Computed values

When an H atom (neighbours Zn at 1.77 Å (which has 4 O), Ga at 2.09 Å (4 O); nearest O at 2.22 and 2.26 Å) with the most spin in its sphere at interstitial H (charge 0; as H on metal; nearest metals Zn at 1.8 Å, Ga at 2.1 Å, Ga at 2.4 Å, Ga at 2.6 Å and Ga at 3.3 Å) in a-InGaZnO4 obtained at a quenching rate of 3 K ps⁻¹ is calculated with LAK on r²SCAN geometries (remark: a learned potential made the glass; the structure isn't a minimum in HSE06; this form is never the stable one in HSE06), the isotropic ¹H hyperfine coupling is 962 MHz, the principal ¹H hyperfine value (smallest in size) is 960 MHz, the principal ¹H hyperfine value (middle in size) is 962 MHz and the principal ¹H hyperfine value (largest in size) is 965 MHz.